Calculated properties

We ran r2SCAN with half a core hole on an O atom (neighbours Ga at 1.92 Å (which has 6 O), Ga at 1.97 Å (5 O), In at 2.06 Å (5 O); 2.52 Å from the defect) at an O vacancy (charge 0; the missing O was bonded to 2 In and 1 Ga; nearest metals Ga at 1.5 Å, In at 1.9 Å, In at 2.4 Å, In at 3.2 Å and Ga at 3.3 Å) in amorphous indium gallium oxide with an atomic In:Ga ratio of 2:1 (remark: such values missed their lab check; a learned potential made the glass) and found that its ΔE_onset (O K-edge XAS, relative to the same atom without the defect) is -0.32 eV and its E_centroid(with defect) − E_centroid(without defect) for the same atom's O K-edge absorption is -0.26 eV.
We ran r2SCAN with half a core hole on an O atom (neighbours Ga at 1.81 Å (which has 3 O), Ga at 1.85 Å (4 O), Zn at 1.92 Å (3 O); 2.54 Å from the defect) at an O vacancy (charge 0; the missing O was bonded to 3 Ga and 1 Zn; nearest metals Ga at 1.6 Å, Ga at 1.7 Å, Ga at 2.1 Å, Zn at 2.4 Å and Ga at 3.1 Å) in amorphous Ga-Zn oxide (Ga:Zn = 1:2) (remark: such values missed their lab check; a learned potential made the glass) and found that its ΔE_onset (O K-edge XAS, relative to the same atom without the defect) is -0.85 eV and its E_centroid(with defect) − E_centroid(without defect) for the same atom's O K-edge absorption is -0.16 eV.